Simulation summary

Q: What does ωB97M-V//r2SCAN+rVV10 with a CCSD(T) cluster correction give for the reaction O-H* + SiMe3(NMe2) → O-SiMe3* + HNMe2 (first ligand exchange) on α-cristobalite SiO2(101) with 2.4 OSiMe3 and 2.4 OH per nm² (1.63 nm² cell) (remark: r2SCAN+rVV10 missed its lab check on barriers)?
A: The activation barrier (from the adsorbed state) is 0.48 eV, the transition-state energy (relative to the separated reactants) is -0.11 eV, the reverse barrier (from the adsorbed products) is 1.10 eV and the overall barrier (largest rise from any state to a later one, desorption included) is 0.48 eV.

Task: estimate the ωB97M-V//r2SCAN+rVV10 result for the etch step (*Si)2(*SiH)Si(OH) + H2O(g) → (*Si)2Si(OH)2 + *SiH2 (H2O breaking the Si-Si dimer bond) on (2×1) Si(100) with H on every dimer atom, one each (surface area of 1.18 nm² per cell) (remark: r2SCAN+rVV10 missed its lab check on barriers).
Answer: activation barrier (from the adsorbed state) 1.34 eV, transition-state energy (relative to the separated reactants) 0.92 eV and reverse barrier 2.15 eV